First-principles data

formula & space group & case & theory & remark & result \\
\hline
one W atom on suspended single-layer 1H-MoS$_2$ containing one Mo vacancy & - & at the relaxed adatom position & r2SCAN+rVV10 & - & Bader partial charge of tungsten 1.50 e; site-projected moment of W (Hirshfeld scheme) 0.00 μB; M$_{tot}$ 0 μB; shortest W–S distance d$_{min}$ 2.40 Å; shortest W–Mo distance d$_{min}$ 3.17 Å \\
bare W(110) & - & surface W atom (bonded to 10 W, and to F of the adsorbate; 0.1 Å above the adsorbate-free surface's top heavy atom; one of 3 alike) beside intact adsorbed SiF4, coverage 0.88 per nm² & r2SCAN on r2SCAN+rVV10 geometries & partly dissociated, with a bond stretched by over 18%; at best metastable, as a reacted form is lower & initial-state Bader charge of W (no core hole) 0.32 e; Bader charge on W in the core-hole state, including the charge of the hole -0.24 e; peak-to-peak variation of the initial-state tungsten 4f7/2 shift among like atoms 0.25 eV \\
one W atom on free-standing monolayer 1H-WSe2 with a vacancy of one W and all its six Se neighbours & - & at the relaxed adatom position & r2SCAN+rVV10 & - & Bader partial charge of tungsten 0.73 e; site-projected moment of W (Hirshfeld scheme) 0.00 μB; M$_{tot}$ 0 μB; shortest W–Se distance d$_{min}$ 2.59 Å; closest W-W contact 2.94 Å \\
2H-WSe$_2$ & P6$_3$/mmc, No. 194 & P$_{Se}$, 2H polytype, at the measured lattice, charge -1, atom: W with 1 P at 2.44 Å and 5 Se at 2.52 to 2.54 Å, 2.4 Å from the defect & r2SCAN & - & ground-state partial charge on tungsten from Bader analysis 1.05 e; Bader charge difference Δq of W (defective minus pristine crystal) -0.03 e \\
Al & Fm$\bar{3}$m, No. 225 & substitutional W solute on the Al site at a coherent (111) twin boundary & r2SCAN (VASP) & - & Bader charge of W at the site nearest the fault plane -3.7 e; d$_{min}$(W–Al) at the site closest to the fault plane 2.768 Å; off-site shift Δr(W) at the site closest to the fault 0.00 Å; Bader charge of W far from the fault -3.9 e; shortest nearest-neighbour distance d(W–Al) at a site remote from the fault 2.768 Å; distance of the W atom from its ideal site in the bulk-like region far from the fault 0.00 Å \\
Cu & Fm-3m & W on Cu's site, 108-site supercell & r2SCAN & the lone B has another site of nearly the same energy & partial charge on tungsten from Bader analysis 0.55 e; closest W-Cu contact 2.57 Å; offset Δr(W) from the lattice site 0.00 Å; coordination number of W 12; relaxation volume 5.9 Å3; hydrostatic component of the elastic dipole, Tr(P)/3 6.0 eV \\
one W atom on free-standing graphene with a six-atom hole (one ring) & - & where it lands & r2SCAN+rVV10 & - & Bader partial charge of tungsten 1.36 e; shortest W–C distance d$_{min}$ 2.16 Å \\
p(2×1)-O/Mo(110) (0.5 ML, threefold hollow) & - & W atom (bonded to 6 F, and to O of the surface) of intact adsorbed WF6, surface concentration Γ = 0.89 nm⁻² & r2SCAN on r2SCAN+rVV10 geometries & - & initial-state Bader charge of W (no core hole) 3.28 e; Bader charge on W in the core-hole state, including the charge of the hole 2.90 e; extra electrons in the adsorbate's Bader volumes with the core hole relative to the ground state (overestimate of charge transfer) 1.20 \\
Ir & Fm$\bar{3}$m, No. 225 & tungsten diffusing by the vacancy mechanism, on the Ir sublattice, in a pair with one Ir vacancy & r2SCAN & - & Bader charge of W in the lowest-energy configuration 1.36 e; magnetic moment of W in the lowest-energy state 0.0 μB; relaxation volume in the lowest-energy state -3.9 Å3; minimum W-Ir distance in the ground state 2.69 Å \\
W interstitial in a-Ru$_{50}$Zr$_{50}$ & - & largest interstitial voids as initial sites, relaxed, arithmetic mean over sites & r2SCAN & a learned potential made the glass & net atomic charge of W at its resting site from Bader analysis -0.48 e; volume enclosed by the zero-flux surfaces around W at its equilibrium site 21.2 Å3; magnetic moment of W at rest (not at a saddle point) 0.0 μB; separation of the tungsten atom from its closest neighbor in the relaxed state 2.48 Å \\
single W atom on freestanding pristine monolayer 1H-MoTe$_2$ & - & at the relaxed adatom position & r2SCAN+rVV10 & - & Bader partial charge of tungsten 0.29 e; site-projected moment of W (Hirshfeld scheme) 4.08 μB; M$_{tot}$ 6 μB; shortest W–Te distance d$_{min}$ 2.70 Å \\
TiB$_2$ & P6/mmm, No. 191 & tungsten diffusing by the vacancy mechanism, on the Ti sublattice, in a pair with one Ti vacancy & r2SCAN & - & Bader charge of W in the lowest-energy configuration 1.16 e; magnetic moment of W in the lowest-energy state 0.0 μB; relaxation volume in the lowest-energy state -2.5 Å3; minimum W-B distance in the ground state 2.36 Å; minimum W-Ti distance in the ground state 3.01 Å \\
bare NiSi(010), in the setting Pnma, whose b is the shortest axis & - & W atom (in F5W; bonded to 5 F, and to Si of the surface) of reacted WF6 (split into F5W (on Si) and F (on Si)), coverage 0.89 per nm² & r2SCAN on r2SCAN+rVV10 geometries & the thin slab distorts; the surface is metastable, as it has a lower form; other products may be lower & initial-state Bader charge of W (no core hole) 2.32 e; Bader charge on W in the core-hole state, including the charge of the hole 1.92 e; extra electrons in the adsorbate's Bader volumes with the core hole relative to the ground state (overestimate of charge transfer) 1.26 \\
one W atom on defect-free freestanding single-layer GaSe & - & at the relaxed adatom position & r2SCAN+rVV10 & - & Bader partial charge of tungsten 0.31 e; site-projected moment of W (Hirshfeld scheme) 4.83 μB; M$_{tot}$ 6 μB; shortest W–Se distance d$_{min}$ 2.82 Å \\
2H-WS2 & P63/mmc & interstitial H, 2H polytype, at the measured lattice, charge +1, atom: W with 1 H at 1.85 Å and 6 S at 2.39 to 2.44 Å, 1.9 Å from the defect & r2SCAN & - & ground-state partial charge on tungsten from Bader analysis 1.44 e; Bader charge difference Δq of W (defective minus pristine crystal) 0.08 e \\
pristine monoclinic HfO$_2$($\bar{1}$11) & - & W atom (bonded to 6 F, and to O of the surface) of intact adsorbed WF6, surface concentration Γ = 0.76 nm⁻² & r2SCAN on r2SCAN+rVV10 geometries & at best metastable, as a reacted form is lower & initial-state Bader charge of W (no core hole) 3.33 e \\
TaSi$_2$ & P6$_2$22, No. 180 & W$_{Ta}$ & r2SCAN & - & partial charge on tungsten from Bader analysis 0.20 e; atomic magnetic moment of tungsten 0.0 μB; relaxation volume -3.2 Å3; closest W-Si contact 2.58 Å; closest W-Ta contact 3.25 Å \\
orthorhombic Hf0.5Zr0.5O2 between W(001) electrodes with 6.0 more O per nm² & - & W atom (bonded to 1 H at 2.02 Å, 1 O at 2.05 Å and 8 W at 2.62 to 3.43 Å; bonded to the added H; in the electrode's outer plane that the polarization points towards) at H on O's site (1.1 Å outside the electrode's outer plane that the polarization points towards) in a stack & r2SCAN & one small model of the interface; the stack has a lower, rebuilt form; includes a wider rearrangement of the stack & ground-state atoms-in-molecules (AIM) charge on W 0.56 e \\
(0001) face of low quartz (α-SiO$_2$), terminated by geminal silanols at 9.7 per nm² & - & W atom (in C12H31N4W; bonded to 4 N, and to O of the surface) of reacted W(NtBu)2(NMe2)2 (turned into C12H31N4W (with H from the slab, on O)), surface concentration Γ = 0.70 nm⁻² & r2SCAN on r2SCAN+rVV10 geometries & other products may be lower & initial-state Bader charge of W (no core hole) 2.49 e; Bader charge on W in the core-hole state, including the charge of the hole 2.25 e; extra electrons in the adsorbate's Bader volumes with the core hole relative to the ground state (overestimate of charge transfer) 0.14 \\
lone W atom on a substrate-free h-BN monolayer with a four-atom hole left by taking out one B and its three nearest neighbours & - & at the relaxed adatom position & r2SCAN+rVV10 & - & Bader partial charge of tungsten 0.61 e; site-projected moment of W (Hirshfeld scheme) 2.90 μB; M$_{tot}$ 4 μB; shortest W–B distance d$_{min}$ 2.39 Å \\
wurtzite GaN & P63mc & interstitial W, charge +4, atom: W with 5 N at 1.78 to 2.24 Å and 5 Ga at 2.42 to 2.65 Å, part of the defect & r2SCAN & - & ground-state partial charge on tungsten from Bader analysis 1.73 e \\
V$_2$N & P$\bar{3}$1m, No. 162 & interstitial tungsten diffusion & r2SCAN & - & Bader charge of W in the lowest-energy configuration -0.10 e; magnetic moment of W in the lowest-energy state 0.0 μB; relaxation volume in the lowest-energy state 17.3 Å3; minimum W-N distance in the ground state 2.04 Å; minimum W-V distance in the ground state 2.60 Å \\
amorphous HfO2 between W(110) electrodes & - & W atom (bonded to 1 O at 2.29 Å, 10 W at 2.60 to 3.35 Å and 1 Hf at 2.73 Å; in the electrode's outer plane) in a stack & r2SCAN & one small model of the interface; the stack has a lower, rebuilt form & ground-state atoms-in-molecules (AIM) charge on W -0.08 e \\
amorphous SiO2 between W(110) electrodes with 1.8 more O per nm² & - & W atom (bonded to 3 O at 2.17 to 2.25 Å and 8 W at 2.71 to 3.22 Å; in the electrode's outer plane) in a stack & r2SCAN & one small model of the interface; the stack has a lower, rebuilt form & ground-state atoms-in-molecules (AIM) charge on W 0.70 e \\